DFT results

[dielectric-dependent r2SCAN hybrid on r2SCAN geometries] SiC (P6_3mc), Cr substituting for Si at the C-core basal-plane 30° Shockley partial, 4H polytype, Burgers vector 1/3⟨1-100⟩, line along ⟨11-20⟩, glide plane (0001), core structure: glide set, with its core atoms paired along the line, one defect per 12.3 Å of line (remark: the same calculation in r2SCAN missed its lab check in Si): binding energy to the dislocation (positive if they attract, Fermi level at mid-gap, charge -1 at the core and 0 in the bulk) = 0.58 eV